Simulation summary

Calculations on a neutral missing Ni atom (next to 8 Mo and 4 W) in W3Mo3Ni2 [P4mm] (32-atom cell) with DFT-r2SCAN yield an average nearest-neighbor outward relaxation at the defect site of -0.014 Å and a displacement d_max of the most displaced host atom of 0.039 Å.

Calculations on neutral antisite Ag on the Ti sublattice in Ag3InTiSe4 [P-43m] (36-atom cell) with DFT-r2SCAN yield an average nearest-neighbor outward relaxation at the defect site of 0.269 Å and a displacement d_max of the most displaced host atom of 0.269 Å.